* C6H2F4O2 [#14], +3% biaxial strain parallel to (010): rVV10 (remark: without LO-TO splitting) top zone-centre optical mode 3319 cm-1
* TaCu2 [I4/mmm]: HSEsol (remark: without LO-TO splitting) top zone-centre optical mode 228 cm-1
* InK2 [#191]: AM05 (remark: without LO-TO splitting) top zone-centre optical mode 120 cm-1
* NiW [#51]: DFT (PBEsol) (remark: without LO-TO splitting) top zone-centre optical mode 253 cm-1